Simulation summary

Ba₂Au₄Zn₃Bi (P-4m2, #115) was studied in r2SCAN, where its abs(C_Q) for Bi equals 303 MHz and its highest-frequency Bi NQR line equals 50.5 MHz.
Within r2SCAN, Pd₆Ga₂P (P-62m, #189) is found to have a Pd 4d orbital occupancy per atom of 9.2, a centre of gravity of the occupied Pd 4d states with respect to the Fermi energy of -3.08 eV, a Ga 4s orbital occupancy per atom of 1.2, a centre of gravity of the occupied Ga 4s states with respect to the Fermi energy of -6.98 eV, a Ga 4p orbital occupancy per atom of 2.1 and a centre of gravity of the occupied Ga 4p states with respect to the Fermi energy of -3.52 eV.
TiCoP (Pnma, #62) was studied in r2SCAN, where its abs(C_Q) for Co equals 14.6 MHz, its highest-frequency Co NQR line equals 2.96 MHz, its P-site V_zz equals 1.62 ×10²¹ V/m² and its P quadrupolar asymmetry parameter η_Q equals 0.26.
Within r2SCAN, Hg2Mo5O16 (P2/c) is found to have an average Bader volume per Hg atom of 25.8 Å³, an average Bader volume per Mo atom of 9.4 Å³ and an average Bader volume per O atom of 14.7 Å³.
Within r2SCAN, Y4InSnN2 (P-6m2) is found to have a mean interband ε″ (800–2500 nm) of 26.
Within r2SCAN, NbMoNi14 (P4/mmm) is found to have a density of states at the Fermi energy of 1.00 per eV per atom.
Within r2SCAN, VRh8Pt2 (P-1) is found to have a worst-axis ρ_0λ of 9.14 ×10⁻¹⁶ Ω m².
MnSbS₂Br (C2/m, #12) was studied in r²SCAN+rVV10, where its C44 equals 27.5 GPa, its C55 equals 25.9 GPa, its C66 equals 35.5 GPa, its C15 equals 4.5 GPa, its C25 equals 4.2 GPa and its C35 equals -1.2 GPa.
Sc₈As₃NS₃ (R-3m, #166) was studied in r2SCAN, where its orbital-resolved DOS at E_F for Sc 3d (eV⁻¹ per Sc atom) equals 0.90, its orbital-resolved DOS at E_F for As 4s (eV⁻¹ per As atom) equals 0.004, its orbital-resolved DOS at E_F for As 4p (eV⁻¹ per As atom) equals 0.099, its orbital-resolved DOS at E_F for N 2p (eV⁻¹ per N atom) equals 0.024 and its orbital-resolved DOS at E_F for S 3p (eV⁻¹ per S atom) equals 0.065.
NiNbO4 (P2/c) was studied in r²SCAN+U, where its enthalpy of formation equals -2.09 eV/atom.
Fr2KNbTe4 (I-42m) was studied in r²SCAN+rVV10, where its Fr-site V_zz equals -22.6 ×10²¹ V/m², its Fr quadrupolar asymmetry parameter η_Q equals 0.58, its K-site V_zz equals -2.31 ×10²¹ V/m², its K quadrupolar asymmetry parameter η_Q equals 0.00, its abs(C_Q) for K equals 3.37 MHz and its highest-frequency K NQR line equals 1.69 MHz.
Within HSE06, Ca5Co2Sc2O12 (C2) is found to have a calculated E_gap of 3.07 eV.